DFT results

Formula; System; Theory; Lowest optical phonon at the zone centre (negative if imaginary) [cm⁻¹]
red mercuric iodide; under biaxial strain of -2.4% in the (001) plane; PBE+D3(BJ); 12.36